With PBE, we obtain for Na2InCrO4 (C2/m) (under biaxial strain of +0.75% in the (001) plane) an atomic volume of 11.9 A^3/atom.